First-principles data

Crystal & Symmetry & System & Method & Remark & Result & expt. \\
\hline
Au7Mo & Fm-3m & - & DFT-r2SCAN & - & density of states N(E) averaged over approximately EF ± 0.2 eV 0.388 states/eV per atom; spin polarisation in the vicinity of the Fermi level -22.93 %; largest local magnetic moment (spin contribution) 2.808 μ_B & - \\
BiBaSe2Br & I4mm & - & SCAN & - & density of states N(E) averaged over approximately EF ± 0.2 eV 0.256 states/eV per atom & - \\
AlRuAuIr & Pmmm & pressure: 9 GPa & DFT-PBEsol & - & density of states N(E) averaged over approximately EF ± 0.2 eV 0.763 states/eV per atom; ⟨vF⟩ 4.149 10⁵ m/s & - \\
Ti4C3N & Pm-3m & - & WC & - & density of states N(E) averaged over approximately EF ± 0.2 eV 0.222 states/eV per atom & - \\
Sn4Ni3 & C2/m & (010) biaxial strain, ε = +1.6% & DFT-PBE & - & density of states N(E) averaged over approximately EF ± 0.2 eV 0.460 states/eV per atom; strain energy Es 3.960 meV per atom; average in-plane stress (tensile positive) 2.044 GPa & - \\
NbHf2Sc & Pmm2 & (001) biaxial strain, ε = -1% & DFT (LDA) & - & density of states N(E) averaged over approximately EF ± 0.2 eV 1.009 states/eV per atom; ⟨vF⟩ 2.808 10⁵ m/s & - \\
Pt5PdGe3 & Amm2 & +3.6% shear, axes [100] and [001] & DFT-PBEsol & - & density of states N(E) averaged over approximately EF ± 0.2 eV 0.213 states/eV per atom; strain energy Es 4.712 meV per atom; τ_shear 2.759 GPa & - \\
Ta2Nb2VN5 & C2/m & - & DFT-PBEsol & - & density of states N(E) averaged over approximately EF ± 0.2 eV 0.465 states/eV per atom & - \\
bunsenite (NiO) & - & - & DFT (LDA) & not the ground state & density of states N(E) averaged over approximately EF ± 0.2 eV 0.997 states/eV per atom; ⟨vF⟩ 3.982 10⁵ m/s; largest local magnetic moment (spin contribution) 0.000 μ_B & ordered moment = 2 μB (rock salt, for Ni) \\
TaTiC2 & P4/mmm & - & DFT-r2SCAN & - & density of states N(E) averaged over approximately EF ± 0.2 eV 0.283 states/eV per atom; ⟨vF⟩ 7.342 10⁵ m/s; Hill shear modulus 220.0 GPa; Young's modulus (Voigt–Reuss–Hill average) 531.6 GPa; elastic stiffness c11 594.5 GPa; elastic stiffness c12 177.2 GPa & - \\
SnIn2AgAu4 & Pmm2 & - & revPBE & doubtful: the k-mesh, or the interpolation on it, may be too coarse & density of states N(E) averaged over approximately EF ± 0.2 eV 0.323 states/eV per atom & - \\
Ni & Im-3m & - & revPBE & - & density of states N(E) averaged over approximately EF ± 0.2 eV 1.597 states/eV per atom; ⟨vF⟩ 2.787 10⁵ m/s; spin polarisation in the vicinity of the Fermi level -59.82 %; largest local magnetic moment (spin contribution) 0.561 μ_B & Ni (fcc, Fm-3m): ordered moment = 0.6 μB (for Ni, 0 K, neutron diffraction) \\
SbAlPAs & P3m1 & - & DFT-PBE & - & density of states N(E) averaged over approximately EF ± 0.2 eV 0.181 states/eV per atom; ⟨vF⟩ 4.261 10⁵ m/s & - \\
Cd2BaPSb & P3m1 & - & DFT (LDA) & - & density of states N(E) averaged over approximately EF ± 0.2 eV 0.031 states/eV per atom & - \\
Pd & - & pressure: 1.5 GPa & DFT-PBE & - & density of states N(E) averaged over approximately EF ± 0.2 eV 2.246 states/eV per atom; ⟨vF⟩ 2.792 10⁵ m/s & - \\
Cu3Au-type Ag3Au & - & - & revPBE & - & density of states N(E) averaged over approximately EF ± 0.2 eV 0.274 states/eV per atom; Hill shear modulus 31.09 GPa; Young's modulus (Voigt–Reuss–Hill average) 84.79 GPa; elastic stiffness c11 125.2 GPa; elastic stiffness c12 92.89 GPa; elastic stiffness c44 48.05 GPa & - \\
1T-NbSe2 & - & (0001) biaxial strain, ε = -1% & DFT (LDA) & - & density of states N(E) averaged over approximately EF ± 0.2 eV 0.534 states/eV per atom; ⟨vF⟩ 5.325 10⁵ m/s & - \\
ordered Zr0.4Ti0.6N & R-3m & (0001) biaxial strain, ε = -0.5% & AM05 & - & density of states N(E) averaged over approximately EF ± 0.2 eV 0.385 states/eV per atom; strain energy Es 0.747 meV per atom; average in-plane stress (tensile positive) -2.377 GPa & - \\
TaSi4C5 & R3m & - & GFN1-xTB (tight binding) & - & density of states N(E) averaged over approximately EF ± 0.2 eV 0.322 states/eV per atom & - \\
Re2YSiC & Cmcm & pressure: 2 GPa & PW91 & - & density of states N(E) averaged over approximately EF ± 0.2 eV 0.440 states/eV per atom & - \\
NiFeB & Ima2 & (001) biaxial strain, ε = +1.2% & LDA (VWN) & - & density of states N(E) averaged over approximately EF ± 0.2 eV 0.816 states/eV per atom; spin polarisation in the vicinity of the Fermi level -34.54 %; largest local magnetic moment (spin contribution) 1.693 μ_B & - \\
ordered W0.5Mo0.5Se3 & P4mm & - & WC & doubtful & density of states N(E) averaged over approximately EF ± 0.2 eV 0.365 states/eV per atom & - \\
GaAg2Tb & Fm-3m & uniaxial [001] strain of -2.4%, laterally clamped & DFT-PBEsol & - & density of states N(E) averaged over approximately EF ± 0.2 eV 1.952 states/eV per atom; ⟨vF⟩ 1.295 10⁵ m/s; spin polarisation in the vicinity of the Fermi level -82.79 %; largest local magnetic moment (spin contribution) 5.768 μ_B; strain energy Es 3.684 meV per atom; uniaxial tensile stress (negative in compression) -2.583 GPa & - \\
Bi2CuLiS6 & R3 & (0001) biaxial strain, ε = +2.4% & DFT-PBE & - & density of states N(E) averaged over approximately EF ± 0.2 eV 0.828 states/eV per atom; strain energy Es 4.761 meV per atom; average in-plane stress (tensile positive) 1.363 GPa & - \\
Al4Ni2Ru2Mo & P3m1 & lattice fixed to that of MoRu2Pt2Al4 & rSCAN & - & density of states N(E) averaged over approximately EF ± 0.2 eV 0.761 states/eV per atom & - \\
zeta′-SnAu5 & - & under uniaxial strain of -1.5% in the [1-100] direction & DFT-PBE & - & density of states N(E) averaged over approximately EF ± 0.2 eV 0.283 states/eV per atom; strain energy Es 0.581 meV per atom; uniaxial tensile stress (negative in compression) -0.863 GPa & - \\
InGd3C & Pm-3m & - & DFT-PBE & doubtful & density of states N(E) averaged over approximately EF ± 0.2 eV 0.413 states/eV per atom; spin polarisation in the vicinity of the Fermi level -15.07 % & - \\
TaFeBa2O6 & P4/mmm & pressure: 12 GPa & DFT-PBE & - & density of states N(E) averaged over approximately EF ± 0.2 eV 0.259 states/eV per atom; spin polarisation in the vicinity of the Fermi level -36.47 %; largest local magnetic moment (spin contribution) 3.297 μ_B & - \\
Cr3Si-type AlNb3 & - & - & revPBE & - & density of states N(E) averaged over approximately EF ± 0.2 eV 1.458 states/eV per atom & - \\
VTa3 & P2/m & (001) biaxial strain, ε = +1.6% & r2SCAN+SOC & - & density of states N(E) averaged over approximately EF ± 0.2 eV 1.417 states/eV per atom & - \\
AlPt3Na & P6/mmm & - & TPSS & doubtful & density of states N(E) averaged over approximately EF ± 0.2 eV 0.330 states/eV per atom & - \\
NbP & P-6m2 & -0.75% biaxial strain in the (0001) plane & DFT-PBE & - & density of states N(E) averaged over approximately EF ± 0.2 eV 0.246 states/eV per atom; ⟨vF⟩ 3.016 10⁵ m/s; strain energy Es 1.579 meV per atom; average in-plane stress (tensile positive) -2.029 GPa & - \\